With GGA-PBEsol, we obtain for the (100) LaCoNiAs<sub>2</sub> surface (space group I-4m2, no. 119) (4.1-Å-thick slab) a density of states N(E) averaged over approximately E<sub>F</sub> ± 0.2 eV of 0.565 states/eV per atom and a highest spin moment of any atom of 0.000 Bohr magnetons.
With GGA-PBEsol, we obtain for the (001) IrRh<sub>8</sub> surface (space group I4/mmm, no. 139) (7.6-Å-thick slab) a density of states N(E) averaged over approximately E<sub>F</sub> ± 0.2 eV of 1.861 states/eV per atom.
Calculations on the (001) Ta<sub>3</sub>Nb<sub>8</sub> surface (space group C2/m, no. 12) (18.6-Å-thick slab) with r2SCAN+SOC yield a density of states N(E) averaged over approximately E<sub>F</sub> ± 0.2 eV of 1.297 states/eV per atom.
With HISS, we obtain for the (10-11) Ti<sub>7</sub>Ni<sub>6</sub> surface (space group R-3m, no. 166) (8.2-Å-thick slab) a density of states N(E) averaged over approximately E<sub>F</sub> ± 0.2 eV of 0.716 states/eV per atom.
Calculations on the (11-20) HfNbCN surface (space group P3m1, no. 156) (6.2-Å-thick slab) with HSE06 hybrid DFT yield a density of states N(E) averaged over approximately E<sub>F</sub> ± 0.2 eV of 0.404 states/eV per atom.
Calculations on the (100) PdCu<sub>5</sub> surface (space group Cmmm, no. 65) (5.5-Å-thick slab) with GGA-PBEsol yield a density of states N(E) averaged over approximately E<sub>F</sub> ± 0.2 eV of 0.305 states/eV per atom.
Calculations on the (100) LaIr<sub>2</sub>In<sub>2</sub> surface (space group I4/mmm, no. 139) (6.4-Å-thick slab) with BEEF-vdW yield a density of states N(E) averaged over approximately E<sub>F</sub> ± 0.2 eV of 0.824 states/eV per atom.
With HISS, we obtain for a (110)-oriented slab of Hf<sub>5</sub>RuRh<sub>4</sub> (approx. thickness 9 Å, Ni instead of the outermost Rh) a density of states N(E) averaged over approximately E<sub>F</sub> ± 0.2 eV of 0.656 states/eV per atom.
Calculations on Nb3Se2 (space group I4/mmm) with r2SCAN+D3(BJ) yield a density of states N(E) averaged over approximately E<sub>F</sub> ± 0.2 eV of 0.395 states/eV per atom.
With r2SCAN+SOC, we obtain for LaScPd2 (space group P4/mmm) a density of states N(E) averaged over approximately E<sub>F</sub> ± 0.2 eV of 0.871 states/eV per atom and a mean Fermi speed of 4.392 10⁵ m/s.
Calculations on the (110) MgY<sub>2</sub>Sc surface (space group P4mm, no. 99) (12.4-Å-thick slab) with SCAN+rVV10 yield a density of states N(E) averaged over approximately E<sub>F</sub> ± 0.2 eV of 1.604 states/eV per atom.
Calculations on the (0001) surface of VPd3 (space group P63/mmc) (6.6 Å film) with HISS (remark: doubtful: the cells may be in different spin or electronic states, so their differences needn't come from the stated change) yield a density of states N(E) averaged over approximately E<sub>F</sub> ± 0.2 eV of 0.418 states/eV per atom, a DOS spin polarization near E<sub>F</sub> of 25.43 % and a highest spin moment of any atom of 2.576 Bohr magnetons.
Calculations on the (100) BaPtPdIn<sub>2</sub> surface (space group P4/nmm, no. 129) (9.5-Å-thick slab) with r2SCAN+SOC (remark: doubtful: the cells may differ in a second way, such as a distortion that only some of them made, so their differences needn't come from the stated change) yield a density of states N(E) averaged over approximately E<sub>F</sub> ± 0.2 eV of 0.492 states/eV per atom.
Calculations on the (10-11) NiSn surface (space group P6/mmm, no. 191) (11.4-Å-thick slab) with SG4 yield a density of states N(E) averaged over approximately E<sub>F</sub> ± 0.2 eV of 0.630 states/eV per atom.
With r2SCAN meta-GGA, we obtain for a (001)-oriented slab of VPd (approx. thickness 12 Å, Ag instead of the outermost Pd) (remark: doubtful) a density of states N(E) averaged over approximately E<sub>F</sub> ± 0.2 eV of 1.125 states/eV per atom.
Calculations on Tm (space group Fm-3m) with GGA-PBEsol yield a density of states N(E) averaged over approximately E<sub>F</sub> ± 0.2 eV of 10.21 states/eV per atom, a mean Fermi speed of 0.440 10⁵ m/s, a DOS spin polarization near E<sub>F</sub> of -91.90 % and a highest spin moment of any atom of 1.121 Bohr magnetons. In experiments on Tm (hexagonal, P63/mmc), the ordered moment is 7 μB (for Tm, neutron diffraction).
With WC, we obtain for the (100) Ta<sub>4</sub>Co<sub>5</sub> surface (space group I4/mmm, no. 139) (16.0-Å-thick slab) a density of states N(E) averaged over approximately E<sub>F</sub> ± 0.2 eV of 0.945 states/eV per atom.
Calculations on the (100) facet of SrPdCuGe2 (space group #119) (slab thickness = 4.3 Å) with HSE12 yield a density of states N(E) averaged over approximately E<sub>F</sub> ± 0.2 eV of 0.326 states/eV per atom.
With r2SCAN meta-GGA, we obtain for the (100) Au<sub>3</sub>InSb<sub>2</sub> surface (space group I4/mmm, no. 139) (4.0-Å-thick slab) (remark: doubtful) a density of states N(E) averaged over approximately E<sub>F</sub> ± 0.2 eV of 0.490 states/eV per atom.
Calculations on the (110) TaW<sub>2</sub>Mo surface (space group Fm-3m, no. 225) (6.7-Å-thick slab) with GGA-PBEsol yield a density of states N(E) averaged over approximately E<sub>F</sub> ± 0.2 eV of 1.061 states/eV per atom.
With HSEsol+SOC, we obtain for the (10-10) Sc<sub>6</sub>RuP<sub>2</sub> surface (space group P-62m, no. 189) (18.5-Å-thick slab) a density of states N(E) averaged over approximately E<sub>F</sub> ± 0.2 eV of 0.657 states/eV per atom.
With r2SCAN meta-GGA, we obtain for the (11-20) Sr<sub>2</sub>PdZn surface (space group R3m, no. 160) (6.6-Å-thick slab) a density of states N(E) averaged over approximately E<sub>F</sub> ± 0.2 eV of 0.598 states/eV per atom.
Calculations on the (110) MgScHfFe surface (space group P4mm, no. 99) (4.3-Å-thick slab) with r2SCAN meta-GGA yield a density of states N(E) averaged over approximately E<sub>F</sub> ± 0.2 eV of 0.891 states/eV per atom.
Calculations on the (001) Ni<sub>2</sub>AuCu<sub>8</sub> surface (space group C2/m, no. 12) (11.0-Å-thick slab) with vdW-DF3-opt1 yield a density of states N(E) averaged over approximately E<sub>F</sub> ± 0.2 eV of 0.469 states/eV per atom.